Simulation summary

We ran DFT-r2SCAN on BaCo2(PO4)2·H2O (No. 5) (bands: r2scan) and found that its bandwidth W of the frontier d manifold is 2.29 eV, its largest hopping integral in the frontier d bands is 0.246 eV and its spread in frontier d-orbital energies εd is 1.78 eV.

We ran DFT-PBEsol on CsVCl3 (No. 194) and found that its bandwidth W of the frontier d manifold is 3.07 eV, its largest hopping integral in the frontier d bands is 0.617 eV, its effective lattice dimensionality set by the strong intersite hopping amplitudes is 1 and its spread in frontier d-orbital energies εd is 1.23 eV.

We ran DFT-r2SCAN on Ti2SeBr4 (No. 12) (bands: r2scan) and found that its bandwidth W of the frontier d manifold is 3.90 eV, its largest hopping integral in the frontier d bands is 0.499 eV, its effective lattice dimensionality set by the strong intersite hopping amplitudes is 1 and its spread in frontier d-orbital energies εd is 1.46 eV.

When FeF2 (No. 164) is calculated with DFT-PBEsol, the bandwidth W of the frontier d manifold is 1.55 eV, the largest hopping integral in the frontier d bands is 0.132 eV and the spread in frontier d-orbital energies εd is 0.80 eV.

When CuZrF6 (No. 87) is calculated with DFT-PBEsol, the bandwidth W of the frontier d manifold is 0.59 eV, the largest hopping integral in the frontier d bands is 0.070 eV and the spread in frontier d-orbital energies εd is 0.15 eV.